r²SCAN+rVV10 predicts that the (010) surface plane of Cd3SeS2 in Cc has a valence band maximum below the vacuum level of 6.19 eV.
r2SCAN gives the (001) surface plane of Ruddlesden-Popper ZrBa2O4 in I4/mmm a valence band maximum below the vacuum level of 3.91 eV.
r2SCAN gives the (110) surface plane of Fe2GeO5 in Pnnm a valence band maximum below the vacuum level of 7.05 eV.
r2SCAN predicts that the (01-12) surface plane of VHfF6 in R-3 has a valence band maximum below the vacuum level of 4.65 eV.
r²SCAN+U predicts that the (110) surface of TaMoO4 in P-421m has a valence band maximum below the vacuum level of 5.92 eV.
r2SCAN gives the (100) surface plane of AlFe4GeO8 in P213 a valence band maximum below the vacuum level of 4.17 eV.
r2SCAN predicts that the (110) surface of AgAlTe2 in I-42d has a valence band maximum below the vacuum level of 5.62 eV.
r²SCAN+rVV10 gives the (010) surface of K2CdO(O2) in Cc a valence band maximum below the vacuum level of 2.97 eV.
r2SCAN predicts that the (100) surface plane of zircon-type yttrium vanadate has a valence band maximum below the vacuum level of 7.57 eV.
r2SCAN gives the (010) surface of ZnWO4 in P2/c a valence band maximum below the vacuum level of 7.46 eV.
r²SCAN+U gives the (100) surface plane of Fe8Zn3CaO16 in C2 a valence band maximum below the vacuum level of 4.76 eV.
r2SCAN predicts that the (110) surface of CaCl2 in P42/mnm has a valence band maximum below the vacuum level of 7.77 eV.